Calculated properties

When interstitial Ga near the interface of a-SiO2 on a-InGaZnO4 (interface model 2) (0.9 Å from interface 2 on the a-InGaZnO4 side, q = +3: 5 O neighbours, q = +1: 3 O + 1 Si neighbours) is calculated with r2SCAN (remark: one site in one model; one charge is only metastable; not converged with the cell's size; an unsure charge correction; its depth differs with its charge; the same calculation in HSE06 missed its lab check), the trap energy E_T − E_V for the +3/+2 transition, with respect to the a-InGaZnO4 valence band is 3.93 eV. When O_i point defect near the interface of a-Al2O3 on a-InGaZnO4 (within amorphous InGaZnO4 at 3.0 Å from interface 2, bonding changes from 1 In + 1 O + 1 Zn at charge 0 to 1 Al + 2 In + 1 Zn at charge -2) is calculated with HISS (remark: one site in one model; includes a wider rearrangement of the stack; not converged with the cell's size; its depth differs with its charge; the same calculation in HSE06 missed its lab check), the trap energy E_T − E_V for the 0/-2 transition, with respect to the a-InGaZnO4 valence band is 2.01 eV. When O_i point defect near the interface of a-HfO2 on a-InGaZnO4 (1.1 Å into the amorphous HfO2 from interface 2, bonded to 1 Hf + 1 O + 1 Zn at charge +2, bonded to 3 Hf at charge -2) is calculated with r2SCAN (remark: one site in one model; a metastable level in HSE06; the glass itself may hold the carrier; the same calculation in HSE06 missed its lab check), the trap energy E_T − E_V for the -1/-2 transition, with respect to the a-InGaZnO4 valence band is 1.06 eV.